{"compound": "InGa3P3As", "space_group": "R3m", "method": "DFT-HSE06", "calculated energy band gap [eV]": 1.15}
{"compound": "Rh5Ni", "space_group": "P4/mmm", "system": "at 4 GPa", "method": "DFT-r2SCAN", "density of states N(E) averaged over approximately E_F ± 0.2 eV [states/eV per atom]": 1.335}
{"compound": "Nb5Ru", "space_group": "Cmmm", "method": "PET-OMat-S (machine-learned potential)", "shear modulus (VRH average) [GPa]": 47.29, "aggregate Young's modulus Y (VRH) [GPa]": 131.2, "Poisson's ratio (Voigt–Reuss–Hill average)": 0.387, "longitudinal sound velocity v_l (polycrystalline) [km/s]": 5.359, "isotropic aggregate V_S [km/s]": 2.297, "θ_D from the mean sound velocity [K]": 297.9}
{"compound": "Zr4Cu", "space_group": "I4/mmm", "method": "DFT-r2SCAN", "basal-plane resistivity due to electron-phonon scattering at 300 K [uOhm cm]": 46.72, "ρ_c (phonon-limited, 300 K) [uOhm cm]": 92.14, "electron-phonon interaction constant lambda": 0.591, "average distance an electron travels between collisions at 300 K [nm]": 3.337}
{"compound": "MoCu2Au2", "space_group": "P-3m1", "method": "SevenNet-l3i5 (machine-learned potential)", "lowest optical phonon frequency at Γ (imaginary shown as negative) [cm-1]": 22.49}
{"compound": "Zr2Nb2AlGa", "space_group": "Cmcm", "method": "mBEEF", "volume [Å³ per atom]": 18.9}
{"compound": "BaAu2P2", "space_group": "I4/mmm", "method": "WC", "density of states N(E) averaged over approximately E_F ± 0.2 eV [states/eV per atom]": 0.226}
{"compound": "KCa4Sb3", "space_group": "P4/mmm", "method": "DFT-HSE06", "lowest optical phonon frequency at Γ (imaginary shown as negative) [cm-1]": -38.21}
{"compound": "YSeI", "space_group": "Pmmn", "system": "-2% biaxial strain in the (001) plane", "method": "HSE06+D3", "calculated smallest valence-to-conduction band gap at the same k-point [eV]": 3.023, "E(ε) − E(0) [meV atom⁻¹]": 7.199, "⟨σ_∥⟩ (tension positive) [GPa]": -1.615}
{"compound": "Be2SnGeSb2As2", "space_group": "C2", "method": "PET-OMAD-S (machine-learned potential)", "lowest optical phonon frequency at Γ (imaginary shown as negative) [cm-1]": 69.01}
{"compound": "Zr4CN", "space_group": "Cmmm", "method": "LDA (VWN)", "density of states N(E) averaged over approximately E_F ± 0.2 eV [states/eV per atom]": 0.658}
{"compound": "Re3SnS6Se2", "space_group": "P3m1", "method": "rVV10", "density of states N(E) averaged over approximately E_F ± 0.4 eV [states/eV per atom]": 0.624, "shear modulus (VRH average) [GPa]": 13.61, "aggregate Young's modulus Y (VRH) [GPa]": 37.49, "elastic tensor component C11 [GPa]": 118.1, "elastic tensor component C12 [GPa]": 99.31, "elastic tensor component C13 [GPa]": 11.42}
{"compound": "Ti6Mo3WAl2", "space_group": "I4mm", "method": "EAM (force field)", "remark": "doubtful: it relaxed to a cell whose proportions differ from the given one's by over 8%", "isotropic aggregate V_S [km/s]": 2.883, "θ_D from the mean sound velocity [K]": 374.6}
{"compound": "Sn3S5Se", "space_group": "R3", "method": "DFT (LDA)", "volume [Å³ per atom]": 22.3}
{"compound": "A15 V3Ga", "system": "+3% biaxial strain in the (001) plane", "method": "AM05", "density of states N(E) averaged over approximately E_F ± 0.2 eV [states/eV per atom]": 1.559, "E(ε) − E(0) [meV atom⁻¹]": 13.59, "⟨σ_∥⟩ (tension positive) [GPa]": 6.781}
{"compound": "ScGa2Al2N5", "space_group": "R3m", "method": "DFT-r2SCAN", "effective mass of electrons [m₀]": 0.25}